Crystal  Symmetry  System  Method  Remark  Result
In3Se  R-3m  I substituting for Se, 1 in 7  r2SCAN meta-GGA  -  density of states within about 0.4 eV of the Fermi energy 0.376 states/eV per atom
Sc3NiGa3Ge2 (scandium nickel gallium germanide)  P31m, No. 157  Pb_{Ge} defect, site fraction 1/6  r2SCAN meta-GGA  -  density of states within about 0.4 eV of the Fermi energy 0.467 states/eV per atom
Mg-Pt-Al compound Mg3Pt3Al2  P63/mcm, No. 193  -  BEEF-vdW  -  density of states within about 0.4 eV of the Fermi energy 0.375 states/eV per atom
TiAl3-type Pd3Ta  -  Sn_{Pd} defect (site 2 of 2), site fraction 1/27  r²SCAN+D3(BJ)+SOC  -  density of states within about 0.4 eV of the Fermi energy 0.443 states/eV per atom
MgLa2Ge2  P4/mbm  neutral La interstitial, 30-atom cell  vdW-DF  -  density of states within about 0.4 eV of the Fermi energy 0.460 states/eV per atom
Fe3Pt5  P2/m  Al substituting for Fe (next to 2 Fe and 10 Pt), 1 in 12  DFT (PBEsol)  -  density of states within about 0.4 eV of the Fermi energy 0.840 states/eV per atom; spin polarization near the Fermi level 0.04 %; cell spin magnetic moment 3.849 μB; largest atomic spin magnetic moment 3.124 μB
La-Pd-Al compound LaPd4Al  Cmmm, No. 65  Ba_{La} defect, site fraction 1/6  DFT (PBEsol)  -  density of states within about 0.4 eV of the Fermi energy 0.343 states/eV per atom
Sr-Mg-Pt-Sn compound SrMgPt2Sn  I-4m2, No. 119  neutral Mg_{Pt} defect, 25 atoms per supercell  HSE06 hybrid DFT  -  density of states within about 0.4 eV of the Fermi energy 0.389 states/eV per atom
cubic Laves phase Co2Ti  -  Ge_{Co} defect, site fraction 1/16  r²SCAN+rVV10  -  density of states within about 0.4 eV of the Fermi energy 1.276 states/eV per atom
Ba-Au-Zn compound Ba2AuZn3  Fmmm, No. 69  -  HSE06 hybrid DFT  doubtful: it relaxed to a cell whose proportions differ from the given one's by over 8%  density of states within about 0.4 eV of the Fermi energy 0.600 states/eV per atom
Hf3NbCN2  Imm2  -  HSE06 hybrid DFT  -  density of states within about 0.4 eV of the Fermi energy 0.345 states/eV per atom
SnTaS2Se2  P-3m1, No. 164  neutral Vac_{Se} defect, 24 atoms per supercell  optB88-vdW  -  density of states within about 0.4 eV of the Fermi energy 0.262 states/eV per atom
Zr-Zn-Al compound Zr2Zn3Al3  Pmmm, No. 47  neutral Zn_{Zr} defect, 32 atoms per supercell  r²SCAN+SOC  -  density of states within about 0.4 eV of the Fermi energy 0.313 states/eV per atom
BaHf3N4 (barium hafnium nitride)  P63/mmc, No. 194  C_{N} defect (3-fold site), site fraction 1/24  DFT (PBEsol)  -  density of states within about 0.4 eV of the Fermi energy 0.246 states/eV per atom
Cr-Ni compound CrNi7  Fm-3m, No. 225  neutral Vac_{Cr} defect, 32 atoms per supercell  DFT (PBEsol)  -  density of states within about 0.4 eV of the Fermi energy 1.507 states/eV per atom; spin polarization near the Fermi level -20.81 %; cell spin magnetic moment 17.96 μB; largest atomic spin magnetic moment 1.620 μB
Pd-Au-Ag compound PdAu9Ag2  P4/mmm, No. 123  -  HSE06 hybrid DFT  -  density of states within about 0.4 eV of the Fermi energy 0.224 states/eV per atom
Sr-Au-Ag-Ga compound Sr2Au3AgGa4  C222, No. 21  Cu_{Au} defect (5-fold site), site fraction 1/9  vdW-DF2  -  density of states within about 0.4 eV of the Fermi energy 0.545 states/eV per atom
V4PdS8 (vanadium palladium sulfide)  I-4m2, No. 119  neutral O_{i} defect, 26 atoms per supercell  DFT (PBEsol)  -  density of states within about 0.4 eV of the Fermi energy 0.668 states/eV per atom; spin polarization near the Fermi level 4.57 %; cell spin magnetic moment 2.022 μB; largest atomic spin magnetic moment 0.651 μB
Ru-Pd-Ga-Al compound RuPdGaAl  F-43m, No. 216  Ni_{Al} defect, dopant: Ni, 12.5%  r2SCAN meta-GGA  -  density of states within about 0.4 eV of the Fermi energy 0.387 states/eV per atom
ordered InSn0.5Ge0.5Te2  P2/m, No. 10  -  DFT (PBEsol)  -  density of states within about 0.4 eV of the Fermi energy 0.409 states/eV per atom
BiLa4As2Te  P2/m, No. 10  -  DFT (PBEsol)  -  density of states within about 0.4 eV of the Fermi energy 0.342 states/eV per atom
Ba-Pd-Au-Ag compound Ba6PdAu2Ag  R3, No. 146  -  HSE06 hybrid DFT  -  density of states within about 0.4 eV of the Fermi energy 0.558 states/eV per atom
Zr6RhSb2  P31m  -  r2SCAN meta-GGA  -  density of states within about 0.4 eV of the Fermi energy 0.743 states/eV per atom
HfTa3Si2  Fmm2  neutral Hf-on-Ta antisite (next to 4 Hf, 4 Si and 7 Ta), 36-atom cell  HSE12s  -  density of states within about 0.4 eV of the Fermi energy 0.447 states/eV per atom
HfNi2As2 (hafnium nickel arsenide)  P-3m1, No. 164  Co_{Ni} defect, site fraction 1/12  DFT-LDA  -  density of states within about 0.4 eV of the Fermi energy 0.659 states/eV per atom
Y-Rh-Pt compound Y5Rh2Pt  Fmmm, No. 69  neutral Vac_{Rh} defect, 32 atoms per supercell  DFT (PBEsol)  -  density of states within about 0.4 eV of the Fermi energy 0.926 states/eV per atom
Mg-Sc-Zn compound Mg2ScZn  F-43m, No. 216  -  DFT-LDA  -  density of states within about 0.4 eV of the Fermi energy 0.444 states/eV per atom
Ba-Pt-In compound BaPt2In  P63/mmc, No. 194  -  r²SCAN+SOC  doubtful  density of states within about 0.4 eV of the Fermi energy 0.385 states/eV per atom
Pd-Cu-Ga compound Pd6CuGa  P4/mmm, No. 123  -  DFT (PBEsol)  -  density of states within about 0.4 eV of the Fermi energy 0.893 states/eV per atom
Cu-Ga-Al compound Cu7GaAl4  P-1, No. 2  -  HISS  -  density of states within about 0.4 eV of the Fermi energy 0.171 states/eV per atom
Ru-Co-Ni-Al compound RuCoNiAl3  P3m1, No. 156  Si_{Al} defect (next to 6 Al, 3 Co, 2 Ni and 3 Ru), site fraction 1/18  DFT (PBEsol)  -  density of states within about 0.4 eV of the Fermi energy 0.468 states/eV per atom
Sc3ZnO  Pm-3m  -  optPBE-vdW  -  density of states within about 0.4 eV of the Fermi energy 0.523 states/eV per atom